When monoclinic Na4CoO3 (Cc) is calculated with r2SCAN+U, the elastic constant C44 is 21.0 GPa, the elastic constant C55 is 24.2 GPa, the elastic constant C66 is 23.5 GPa, the elastic constant C15 is 10.5 GPa, the elastic constant C25 is 1.0 GPa and the elastic constant C35 is -2.3 GPa. When orthorhombic CoF2 (cobaltous fluoride) (Pbcn) is calculated with r2SCAN+U, the elastic constant C44 is 33.5 GPa, the elastic constant C55 is 46.9 GPa and the elastic constant C66 is 56.1 GPa. When NiGaAs (F-43m) is calculated with r²SCAN, the elastic constant C11 is 160 GPa, the elastic constant C12 is 102 GPa and the elastic constant C44 is 40.1 GPa. When Bi2CuO3(SO4) (C2/c) is calculated with r²SCAN, the elastic constant C11 is 89.8 GPa, the elastic constant C12 is 41.1 GPa, the elastic constant C13 is 53.1 GPa, the elastic constant C22 is 152 GPa, the elastic constant C23 is 28.0 GPa and the elastic constant C33 is 72.6 GPa. When monoclinic HgP2 (P21/c) is calculated with r²SCAN, the elastic constant C44 is 19.5 GPa, the elastic constant C55 is 37.7 GPa, the elastic constant C66 is 44.7 GPa, the elastic constant C15 is -5.2 GPa, the elastic constant C25 is 5.9 GPa and the elastic constant C35 is 4.4 GPa. We ran r²SCAN on tetragonal Y3MgAg2 (P4/mmm) and found that its elastic constant C11 is 87.0 GPa, its elastic constant C12 is 47.9 GPa, its elastic constant C13 is 46.8 GPa, its elastic constant C33 is 62.2 GPa, its elastic constant C44 is 35.5 GPa and its elastic constant C66 is 35.3 GPa. We ran r²SCAN on RbBiF6 (R-3) and found that its elastic constant C15 is -0.2 GPa. We ran r2SCAN+rVV10 on tetragonal CaLa2CBi (P4/mmm) and found that its elastic constant C11 is 134 GPa, its elastic constant C12 is 24.8 GPa, its elastic constant C13 is 32.5 GPa, its elastic constant C33 is 115 GPa, its elastic constant C44 is 42.3 GPa and its elastic constant C66 is 31.8 GPa.